Calculated properties

r2SCAN predicts that CdGeAs2 (cadmium germanium arsenide) (Amm2) (+1% (001) biaxial strain) has a density of states within about 0.4 eV of the Fermi level of 0.269 states/eV per atom. r2SCAN+rVV10 predicts that Ru3TiO8 (C2/m) (-3% uniaxial deformation along [001]) has a density of states within about 0.4 eV of the Fermi level of 0.628 states/eV per atom. r2SCAN gives Al8Cu2Ni5Ir (Cmmm) (+2% (001) biaxial strain) a density of states within about 0.4 eV of the Fermi level of 0.354 states/eV per atom, an energy relative to the unstrained cell of 9.895 meV/atom and a mean in-plane stress, positive in tension of 6.199 GPa. PBEsol predicts that NbHfO4 (Pc) has a density of states within about 0.4 eV of the Fermi level of 0.382 states/eV per atom. PBEsol predicts that Co9NbTaTi (P4mm) has a density of states within about 0.4 eV of the Fermi level of 1.239 states/eV per atom. PBE gives Sn2PdAu (P-31m) (external pressure of 6 GPa) (remark: doubtful) a density of states within about 0.4 eV of the Fermi level of 0.326 states/eV per atom. rSCAN gives YSbGa4Al2N8 (I-4m2) a density of states within about 0.4 eV of the Fermi level of 0.106 states/eV per atom. r2SCAN predicts that Ti4Hf3N7 (Immm) has a density of states within about 0.4 eV of the Fermi level of 0.369 states/eV per atom. PBEsol predicts that Zn2VSc (P4/mmm) (moments aligned ferromagnetically) has a density of states within about 0.4 eV of the Fermi level of 0.892 states/eV per atom, a spin polarisation near the Fermi level of 0.35 % and a largest spin moment on one atom of 1.282 μB. GFN1-xTB (tight binding) gives TiW2MoS8 (Pmm2) a density of states within about 0.4 eV of the Fermi level of 0.363 states/eV per atom, a shear modulus (Hill average) of 26.17 GPa and a Young's modulus (Hill average) of 67.86 GPa. r2SCAN gives Nb3Sr2BaO9 (P4/mmm) (+2.4% equibiaxial strain in (110), other strain components zero) a density of states within about 0.4 eV of the Fermi level of 0.260 states/eV per atom and a mean in-plane stress, positive in tension of 9.152 GPa. TPSS gives VTiHfN3 (P3m1) a density of states within about 0.4 eV of the Fermi level of 0.523 states/eV per atom. PBEsol predicts that Al8CoLu2 (P4/mmm) (sheared by +2.25% between the [100] and [001] axes) has a density of states within about 0.4 eV of the Fermi level of 0.319 states/eV per atom, an energy relative to the unstrained cell of 1.939 meV/atom and a shear stress of 1.619 GPa. PBEsol predicts that MoO2 (molybdenum dioxide) (Fd-3m) has a density of states within about 0.4 eV of the Fermi level of 0.617 states/eV per atom, a shear modulus (Hill average) of 32.12 GPa, a Young's modulus (Hill average) of 87.67 GPa, an elastic constant C11 of 160.9 GPa, an elastic constant C12 of 81.39 GPa and an elastic constant C44 of 27.85 GPa. LDA gives Co2LiS4 (Fd-3m) (remark: doubtful) a density of states within about 0.4 eV of the Fermi level of 0.542 states/eV per atom. LAK gives V5HfCN5 (P3m1) (-3.6% equibiaxial strain in (0001), other strain components zero) a density of states within about 0.4 eV of the Fermi level of 0.532 states/eV per atom.